Formula & Space group & Case & Method & Remark & Calculated band gap [eV] & measured \\
\hline
cubic AgTaO3 & - & in the KTaO3 lattice & DD-r2SCANH & - & 3.57 & - \\
trigonal BaSi2 & P-3m1 & -3% uniaxial strain along [1-100], other dimensions held & HSE06 hybrid DFT & - & 0.00 & unstrained BaSi2 (orthorhombic BaSi2 type, Pnma): band gap = 1.3 eV (300 K, indirect) \\
SrO2 & I4/mmm & under 9 GPa & DFT-LDA & - & 2.59 & - \\
KS8 & C2/m & under 1.5 GPa & HSE06 hybrid DFT & - & 0.00 & - \\
EuNi2In2 & C2/m & - & DFT (PBEsol) & - & 0.00 & - \\
Li3NbS2Se2 & Cc & Cc ordering, 67% unlike pairs & r2SCAN meta-GGA & doubtful: a label or description may not fit the structure that was computed & 2.74 & - \\
Mo2IrO6 & P-3m1 & under 5 GPa & HSE06 hybrid DFT & not the ground state & 0.00 & - \\
Fe6In2SnPb3 & Imm2 & - & HSE06 hybrid DFT & not the ground state & 0.00 & - \\